DFT results

RuAl2 in Fddd | r2SCAN meta-GGA | bulk modulus 184 GPa
Na2LaNdTe4 in Cm | r2SCAN meta-GGA (remark: 4f moments left out) | magnetic moment per atom 0.00 μB/atom